compound	case	functional	remark	XPS chemical shift of Hf 4f7/2 from the substrate component [eV]	initial-state Hf 4f7/2 chemical shift referenced to the substrate signal [eV]	core-hole screening contribution to the Hf 4f7/2 BE shift relative to the substrate signal [eV]
clean amorphous HfO2	surface Hf atom (bonded to 5 O, and to Cl of the adsorbate; 1.7 Å below the adsorbate-free surface's top heavy atom) beside reacted SiMe3Cl (split into C3H9Si (on O) and Cl (on Hf)), coverage 0.84 × 10¹⁴ cm⁻²	r2SCAN ΔSCF on r2SCAN+rVV10 geometries	its lab check passed, but had no case like this; one small patch, and a learned potential made the glass; other products may be lower; less sure for a transition metal in a compound	0.25	0.24	0.01